DFT results

## 2H-MoSe2, Ti_Mo center
r2SCAN+rVV10 results
remark: this charge state isn't settled
titanium Bader net charge at a total defect charge of 0: 1.57 e

## GaN (No. 186), WZ, (10-11)[-12-10] shear loading, other σij = 0
r²SCAN results
remark: on a coarse k-mesh that may miss the band edges
band-gap energy at the highest point of the r2SCAN stress–strain curve: 1.22 eV

## wurtzite BeO (P63mc), Cr on Be's site, charge -1, 5 unpaired electrons, no free-carrier scattering, 1e20 defects/cm³, 300 K, relaxation-time approximation
HSE06 (partly with r2SCAN force constants) + T-matrix and Boltzmann transport results
remark: the same calculation in r2SCAN missed its lab check on dopants that give free carriers; the defect's scattering is probably a little low; leaves out scattering by the defect's spin or reorientation
frequency up to which the spectral thermal conductivity integrates to 50% of κ_lat: 9.4 THz
phonon mean-free-path threshold below which 50% of heat conduction occurs: 44 nm

## gas-phase dissociation SiMe2(CF3)⁻ → SiMe2⁻ + CF3
ωB97M-V//ωB97X-D3(BJ) results
remark: not checked against measurements
dissociation energy at 0 K: 4.13 eV

## (100) surface of β-ZrF4, reaction Zr(CF3COO)2* + F* + CF3COOH(g) → Zr(CF3COO)3* + HF(g) at a top Zr atom (originally bonded to 6 F), simulation cell with a 1.54 nm² cross-section parallel to the surface
HSE06-D3(BJ)//r2SCAN+rVV10 results
remark: not checked against measurements
reaction energy for uptake of the ligand: -0.14 eV

## InP, Be_In center, charge state -1, free-carrier scattering neglected, defect concentration 1 × 10²⁰ cm⁻³
HSE06 (partly with r2SCAN force constants) + T-matrix and Boltzmann transport results
remark: the same calculation in r2SCAN missed its lab check on dopants that give free carriers
κ_lat at room temperature with the defects modeled as pure mass disorder: 36.5 W/mK

## a-SiO2 with a surface OH coverage of 4.1 per nm², reaction [C2H2N3]* + Mo(CO)6 → [C2H2N3]Mo(CO)5* + CO at a full inhibitor layer of 1,2,4-triazole (bound by triazole + OH* → C2H2N3* + H2O; 3.4 per nm²), less one molecule per cell,, A = 1.45 nm², P = 10 Pa
transition-state theory on rev-vdW-DF2//r2SCAN+rVV10 results
remark: not checked against measurements; one patch of a glass that a learned potential made; the slab has a lower form; with estimated vibrations
−kB d ln k_des/d(1/T) of the gaseous product at 250 °C: 0.20 eV
250 °C desorption rate constant of the gaseous product, as log10(k/s⁻¹): 11.6

## wurtzite GaN with 8.33% Y on the cation sublattice, (0001) thin film under -2% biaxial strain, one quasirandom Ga44Y4N48 supercell
r²SCAN results
remark: not checked against measurements
a: 3.174 Å
lattice parameter c: 5.289 Å